We ran ωB97M-V//ωB97X-D3(BJ) on electron-impact dissociative attachment of TaH$_2$F$_2$ gas forming TaHF$_2$ and H⁻ (remark: not checked against measurements; a ground state's spin is unsure) and found that its 0 K thermochemical threshold energy is 2.33 eV.

We ran ωB97M-V//ωB97X-D3(BJ) on the gas-phase dissociative electron attachment e⁻ + Sc(MeCp)3 → Sc(MeCp)2 + MeCp⁻ (remark: not checked against measurements) and found that its 0 K thermochemical threshold energy is 1.39 eV.

We ran PBE0-D3(BJ)//ωB97X-D3(BJ) on the gas-phase dissociative ionization e⁻ + B(OiPr)2 → B(OiPr)⁺ + OiPr + 2 e⁻ (remark: not checked against measurements) and found that its 0 K thermochemical threshold energy is 12.20 eV.

We ran r²SCAN-D4//ωB97X-D3(BJ) on the gas-phase dissociative ionization e⁻ + Ru(C6H6)(chd) → Ru(chd) + C6H6⁺ + 2 e⁻ (chd: 1,3-cyclohexadiene) (remark: not checked against measurements) and found that its 0 K thermochemical threshold energy is 12.15 eV.